According to r2SCAN+rVV10 shifted to the HSE06 gap, C18H8BrClF2O3 in P-1 has an onset of direct absorption at 1 per μm of 2.94 eV, a computed onset above band gap of 0.05 eV, an onset of direct absorption at 10 per μm of 3.27 eV, a direct absorption at 589 nm of 0.00 per μm and an efficiency of an ideal solar cell 0.5 μm thick by direct absorption of 5.3 %. At the r2SCAN shifted to the HSE06 gap level, Rb3ScCr2S6 in C2/m shows an onset of direct absorption at 1 per μm of 2.84 eV, a computed onset above band gap of 0.26 eV, an onset of direct absorption at 10 per μm of 2.97 eV, a direct absorption at 589 nm of 0.00 per μm and an efficiency of an ideal solar cell 0.5 μm thick by direct absorption of 6.0 %. According to r2SCAN shifted to the HSE06 gap, B2O6Sr3 in R-3c has an onset of direct absorption at 1 per μm of 6.98 eV, a computed onset above band gap of 0.69 eV, an onset of direct absorption at 10 per μm of 7.61 eV, a direct absorption at 589 nm of 0.00 per μm and an efficiency of an ideal solar cell 0.5 μm thick by direct absorption of 0.0 %. At the r2SCAN shifted to the HSE06 gap level, F6PbTl2Zn in R-3 shows an onset of direct absorption at 1 per μm of 4.89 eV, a computed onset above band gap of 0.12 eV, an onset of direct absorption at 10 per μm of 5.56 eV, a direct absorption at 589 nm of 0.00 per μm and an efficiency of an ideal solar cell 0.5 μm thick by direct absorption of 0.0 %. According to r2SCAN shifted to the HSE06 gap, CaCuAs2O7 in P21/c has an onset of direct absorption at 1 per μm of 4.43 eV, a computed onset above band gap of 0.00 eV, an onset of direct absorption at 10 per μm of 4.73 eV, a direct absorption at 589 nm of 0.00 per μm and an efficiency of an ideal solar cell 0.5 μm thick by direct absorption of 0.0 %. At the r2SCAN shifted to the HSE06 gap level, F12K2Rh3Tl in R-3m shows an onset of direct absorption at 1 per μm of 2.97 eV, a computed onset above band gap of 0.15 eV, an onset of direct absorption at 10 per μm of 3.70 eV, a direct absorption at 589 nm of 0.00 per μm and an efficiency of an ideal solar cell 0.5 μm thick by direct absorption of 4.7 %. According to r2SCAN shifted to the HSE06 gap, O3Sr2Zn in C2/c has an onset of direct absorption at 1 per μm of 4.26 eV, a computed onset above band gap of 0.10 eV, an onset of direct absorption at 10 per μm of 5.35 eV, a direct absorption at 589 nm of 0.00 per μm and an efficiency of an ideal solar cell 0.5 μm thick by direct absorption of 0.0 %. According to r2SCAN shifted to the HSE06 gap, B2HfNa2O6 in R-3 has an onset of direct absorption at 1 per μm of 7.16 eV, a computed onset above band gap of 0.51 eV, an onset of direct absorption at 10 per μm of 7.45 eV, a direct absorption at 589 nm of 0.00 per μm and an efficiency of an ideal solar cell 0.5 μm thick by direct absorption of 0.0 %. According to r2SCAN+rVV10 shifted to the HSE06 gap, Br4Cs2I2Pa in C2/m has an onset of direct absorption at 1 per μm of 4.38 eV, a computed onset above band gap of 1.13 eV, an onset of direct absorption at 10 per μm of 5.45 eV, a direct absorption at 589 nm of 0.00 per μm and an efficiency of an ideal solar cell 0.5 μm thick by direct absorption of 0.1 %. At the r2SCAN+rVV10 shifted to the HSE06 gap level, BaGe3S9Sr2 in P-1 shows an onset of direct absorption at 1 per μm of 3.68 eV, a computed onset above band gap of 0.28 eV, an onset of direct absorption at 10 per μm of 3.93 eV, a direct absorption at 589 nm of 0.00 per μm and an efficiency of an ideal solar cell 0.5 μm thick by direct absorption of 0.8 %. At the r2SCAN+rVV10 shifted to the HSE06 gap level, Ba2SSe in R3m shows an onset of direct absorption at 1 per μm of 3.24 eV, a computed onset above band gap of 0.25 eV, an onset of direct absorption at 10 per μm of 3.61 eV, a direct absorption at 589 nm of 0.00 per μm and an efficiency of an ideal solar cell 0.5 μm thick by direct absorption of 2.3 %. According to r2SCAN shifted to the HSE06 gap, K3O6PaSr2 in C2/m has an onset of direct absorption at 1 per μm of 5.44 eV, a computed onset above band gap of 0.04 eV, an onset of direct absorption at 10 per μm of 6.25 eV, a direct absorption at 589 nm of 0.00 per μm and an efficiency of an ideal solar cell 0.5 μm thick by direct absorption of 0.0 %. At the r2SCAN+U shifted to the HSE06 gap level, Cr2O3 in R-3 shows an onset of direct absorption at 1 per μm of 4.42 eV, a computed onset above band gap of 0.48 eV, an onset of direct absorption at 10 per μm of 4.76 eV, a direct absorption at 589 nm of 0.00 per μm and an efficiency of an ideal solar cell 0.5 μm thick by direct absorption of 0.0 %. At the r2SCAN shifted to the HSE06 gap level, F4LiRu in P21/c shows an onset of direct absorption at 1 per μm of 2.86 eV, a computed onset above band gap of 0.03 eV, an onset of direct absorption at 10 per μm of 2.90 eV, a direct absorption at 589 nm of 0.00 per μm and an efficiency of an ideal solar cell 0.5 μm thick by direct absorption of 5.9 %. According to r2SCAN shifted to the HSE06 gap, CsAgAc2F8 in P2/m has an onset of direct absorption at 1 per μm of 6.26 eV, a computed onset above band gap of 1.16 eV, an onset of direct absorption at 10 per μm of 7.81 eV, a direct absorption at 589 nm of 0.00 per μm and an efficiency of an ideal solar cell 0.5 μm thick by direct absorption of 0.0 %. According to r2SCAN+rVV10 shifted to the HSE06 gap, FrI3Li2 in P-4m2 has an onset of direct absorption at 1 per μm of 4.94 eV, a computed onset above band gap of 0.04 eV, an onset of direct absorption at 10 per μm of 5.76 eV, a direct absorption at 589 nm of 0.00 per μm and an efficiency of an ideal solar cell 0.5 μm thick by direct absorption of 0.0 %. According to r2SCAN shifted to the HSE06 gap, Bi6O8S in R-3 has an onset of direct absorption at 1 per μm of 3.29 eV, a computed onset above band gap of 0.39 eV, an onset of direct absorption at 10 per μm of 3.49 eV, a direct absorption at 589 nm of 0.00 per μm and an efficiency of an ideal solar cell 0.5 μm thick by direct absorption of 2.2 %. According to r2SCAN shifted to the HSE06 gap, B6Ba7O18Pd in R-3 has an onset of direct absorption at 1 per μm of 3.02 eV, a computed onset above band gap of 0.01 eV, an onset of direct absorption at 10 per μm of 3.02 eV, a direct absorption at 589 nm of 0.00 per μm and an efficiency of an ideal solar cell 0.5 μm thick by direct absorption of 4.2 %. According to r2SCAN shifted to the HSE06 gap, Al2Te4O11 in P21/c has an onset of direct absorption at 1 per μm of 4.09 eV, a computed onset above band gap of 0.08 eV, an onset of direct absorption at 10 per μm of 4.20 eV, a direct absorption at 589 nm of 0.00 per μm and an efficiency of an ideal solar cell 0.5 μm thick by direct absorption of 0.0 %. According to r2SCAN shifted to the HSE06 gap, nitratine (NNaO3) has an onset of direct absorption at 1 per μm of 5.71 eV, a computed onset above band gap of 0.56 eV, an onset of direct absorption at 10 per μm of 6.36 eV, a direct absorption at 589 nm of 0.00 per μm and an efficiency of an ideal solar cell 0.5 μm thick by direct absorption of 0.0 %. According to r2SCAN shifted to the HSE06 gap, As2K3O5Rb in Cm has an onset of direct absorption at 1 per μm of 4.64 eV, a computed onset above band gap of 0.09 eV, an onset of direct absorption at 10 per μm of 4.81 eV, a direct absorption at 589 nm of 0.00 per μm and an efficiency of an ideal solar cell 0.5 μm thick by direct absorption of 0.0 %. At the r2SCAN+U shifted to the HSE06 gap level, Ac2MnO6Sn in C2/m shows an onset of direct absorption at 1 per μm of 4.12 eV, a computed onset above band gap of 1.10 eV, an onset of direct absorption at 10 per μm of 4.85 eV, a direct absorption at 589 nm of 0.00 per μm and an efficiency of an ideal solar cell 0.5 μm thick by direct absorption of 0.4 %. According to r2SCAN shifted to the HSE06 gap, AgF6Li in R-3 has an onset of direct absorption at 1 per μm of 3.46 eV, a computed onset above band gap of 0.06 eV, an onset of direct absorption at 10 per μm of 3.62 eV, a direct absorption at 589 nm of 0.00 per μm and an efficiency of an ideal solar cell 0.5 μm thick by direct absorption of 1.4 %. According to r2SCAN+U shifted to the HSE06 gap, AlF5V in Immm has an onset of direct absorption at 1 per μm of 5.53 eV, a computed onset above band gap of 1.15 eV, an onset of direct absorption at 10 per μm of 9.66 eV, a direct absorption at 589 nm of 0.00 per μm and an efficiency of an ideal solar cell 0.5 μm thick by direct absorption of 0.0 %.